Crystal & Case & Method & Remark & C_Q (e²qQ/h) of ¹¹⁵In [MHz] & Asymmetry parameter η of the electric field gradient tensor \\
\hline
low-density a-InGaZnO$_4$ model with ρ = 4.75 g·cm⁻³ & In atom (bonded to 5 O; to 6 O without the defect; 2.42 Å from the defect) at an O vacancy (charge 0; the missing O was bonded to 3 In; nearest metals In at 1.9 Å, In at 2.1 Å, In at 2.4 Å, Ga at 3.3 Å and Ga at 3.6 Å) & r2SCAN & such values missed their lab check, which had only other elements; a learned potential made the glass & 202 & 0.68 \\